Simulation summary

r2SCAN-D4//ωB97X-D3(BJ) run on electron-impact ion-pair formation from gas-phase IrH₃ giving IrH₂⁺ and H⁻ (remark: not checked against measurements) finished: 0 K thermochemical limit for the reaction = 11.33 eV
r2SCAN-D4//ωB97X-D3(BJ) run on gas-phase dissociative electron attachment e⁻ + n-C6H14 → CH3CHCH2CH2CH2CH3 + H⁻, parent molecule: hexane (remark: not checked against measurements) finished: 0 K thermochemical limit for the reaction = 3.23 eV
PBE0-D3(BJ)//ωB97X-D3(BJ) run on gas-phase dissociative ionization e⁻ + ZnMe(OiPr) → ZnMe + OiPr⁺ (rearranged) + 2 e⁻ (remark: not checked against measurements) finished: 0 K thermochemical limit for the reaction = 9.27 eV
B2GP-PLYP-D3(BJ)//ωB97X-D3(BJ) run on the gas-phase dissociative ionization e⁻ + SiMe2(tBu) → SiMe(tBu) + CH3⁺ + 2 e⁻ (remark: not checked against measurements) finished: 0 K thermochemical limit for the reaction = 12.51 eV
B2GP-PLYP-D3(BJ)//ωB97X-D3(BJ) run on gas-phase dissociative electron attachment e⁻ + AlMe2(OEt) → AlMe(OEt) + CH3⁻ (remark: not checked against measurements) finished: 0 K thermochemical limit for the reaction = 3.49 eV
ωB97M-V//ωB97X-D3(BJ) run on the gas-phase dissociative ionization e⁻ + CHClBr2 → CHClBr⁺ + Br + 2 e⁻ finished: 0 K thermochemical limit for the reaction = 10.58 eV
B2GP-PLYP-D3(BJ)//ωB97X-D3(BJ) run on gas-phase dissociative electron attachment e⁻ + ScCl2(OMe) → ScCl(OMe)⁻ + Cl (remark: not checked against measurements) finished: 0 K thermochemical limit for the reaction = 4.29 eV
ωB97M-V//ωB97X-D3(BJ) run on dissociative attachment of a free electron to LaCl₂I (gas phase, products LaClI⁻ and Cl) (remark: not checked against measurements) finished: 0 K thermochemical limit for the reaction = 3.98 eV
CCSD(T)//ωB97X-D3(BJ) run on the gas-phase dissociative electron attachment e⁻ + Rh(allyl)2 → Rh(allyl) + allyl⁻ (remark: not checked against measurements) finished: 0 K thermochemical limit for the reaction = 2.17 eV
PBE0-D3(BJ)//ωB97X-D3(BJ) run on the gas-phase dissociative ionization e⁻ + MoCl(PMe3)2 → MoCl(PMe3) + PMe3⁺ + 2 e⁻ (remark: not checked against measurements) finished: 0 K thermochemical limit for the reaction = 8.57 eV
CCSD(T)//ωB97X-D3(BJ) run on gas-phase dissociative ionization e⁻ + La(vinyl)Cl2 → LaCl2⁺ + C2H3 + 2 e⁻ (remark: not checked against measurements) finished: 0 K thermochemical limit for the reaction = 9.38 eV
PBE0-D3(BJ)//ωB97X-D3(BJ) run on the gas-phase dissociative ionization e⁻ + HfEt → Hf + C2H5⁺ + 2 e⁻ (remark: not checked against measurements; an atom's spin-orbit lowering may be too small) finished: 0 K thermochemical limit for the reaction = 10.86 eV